Calculated properties

Nb2WS6 (C2/m, No. 12)
functional: r²SCAN+D3(BJ)
density of states within about 0.4 eV of the Fermi level: 0.313 states/eV per atom